Simulation summary

At the WC level, monoclinic Mo2Ta2CN [#6] shows an average DOS within approximately ±0.2 eV of the Fermi level of 0.417 states/eV per atom.

According to rMS-RPBEl, tetragonal RuNiSrGe2 [#119] (biaxial ε_∥ = +1.5%, (001) plane) has an average DOS within approximately ±0.2 eV of the Fermi level of 0.401 states/eV per atom, a strain energy of 3.980 meV atom⁻¹ and a mean in-plane stress σ_∥ (positive = tensile) of 2.231 GPa.

At the HSE06 level, hexagonal PtYGe [#186] (remark: doubtful) shows an average DOS within approximately ±0.2 eV of the Fermi level of 0.495 states/eV per atom.

At the LDA level, hexagonal ZnSc3O [#176] shows an average DOS within approximately ±0.2 eV of the Fermi level of 1.043 states/eV per atom.

At the HISS level, D03 YMg3 shows an average DOS within approximately ±0.2 eV of the Fermi level of 0.394 states/eV per atom and an avg. Fermi velocity v_F of 7.592 10⁵ m/s.

According to mTASK, rhombohedral SiSn [#166] has an average DOS within approximately ±0.2 eV of the Fermi level of 0.133 states/eV per atom.

According to PBEsol, D022 Ni3V (+3.38% shear deformation between [100] and [001]) has an average DOS within approximately ±0.2 eV of the Fermi level of 0.662 states/eV per atom, an avg. Fermi velocity v_F of 2.730 10⁵ m/s, a strain energy of 5.977 meV atom⁻¹ and a shear stress of 5.249 GPa.

At the HSE06 level, cubic W4NbSc [#216] shows an average DOS within approximately ±0.2 eV of the Fermi level of 0.278 states/eV per atom.

According to r2SCAN+rVV10, Ta2MoIr [P4/mmm] has an average DOS within approximately ±0.2 eV of the Fermi level of 0.577 states/eV per atom and an avg. Fermi velocity v_F of 4.985 10⁵ m/s.

According to r2SCAN, hexagonal MoN [#194] (+1.5% axial strain along [0001] at fixed cross-section) has an average DOS within approximately ±0.2 eV of the Fermi level of 0.357 states/eV per atom, a strain energy of 5.392 meV atom⁻¹ and a σ (uniaxial, tension positive) of 11.33 GPa.

At the HSE06 level, NiAu2CuSn2 [Immm] (+0.75% uniaxial strain along [001]) shows an average DOS within approximately ±0.2 eV of the Fermi level of 0.312 states/eV per atom, a strain energy of 0.266 meV atom⁻¹ and a σ (uniaxial, tension positive) of 0.877 GPa.

At the LDA level, rhombohedral GeSbTe3 [#160] shows an average DOS within approximately ±0.2 eV of the Fermi level of 0.547 states/eV per atom.

At the LDA (VWN) level, Ti2TaPd3Ge3 [Amm2] shows an average DOS within approximately ±0.2 eV of the Fermi level of 0.525 states/eV per atom.

According to MS2, trigonal BiPtBaO6 [#149] has an average DOS within approximately ±0.2 eV of the Fermi level of 0.879 states/eV per atom.

At the WC level, Mo3AlGa2Sb3 [Fmm2] (-2.4% biaxial strain in the (100) plane, other dimensions held) shows an average DOS within approximately ±0.2 eV of the Fermi level of 0.129 states/eV per atom.

At the PBEsol level, Cd3ZnO4 [I4/mmm] shows an average DOS within approximately ±0.2 eV of the Fermi level of 0.112 states/eV per atom.